DFT results

1. CoCuGa2 [I-4m2]: MACE-MPA-0 (machine-learned potential) GH 43.98 GPa, isotropic Young's modulus in the Voigt–Reuss–Hill (VRH) scheme 118.8 GPa, Poisson's ratio (Voigt–Reuss–Hill average) 0.351
2. gamma-CuBr [F-43m], at 2 GPa: DFT-PBEsol GH 11.43 GPa, isotropic Young's modulus in the Voigt–Reuss–Hill (VRH) scheme 32.38 GPa, elastic constant C11 73.26 GPa, elastic constant C12 61.08 GPa, elastic constant C44 17.39 GPa; vs lab value: CuBr (F-43m) at ambient pressure: C11 = 43.5 GPa, C12 = 34.9 GPa, C44 = 14.7 GPa